## fluorinated MgO(111), with 13.1 bridging F per nm², recoil ejection of MgF3 from the surface, kick along the outward normal to the group MgF3 as a whole with ligands that it shared with its neighbours, which has 3 Mg-O and 6 F-Mg bonds to the surface and whose Mg lies 0.96 Å below the highest atom, 0.91 nm² cell at 0 K, one trajectory after a recoil of 19.11 eV
r2SCAN molecular dynamics results
force pulling the MgF3 back (at 74.6 fs): 1.70 eV/Å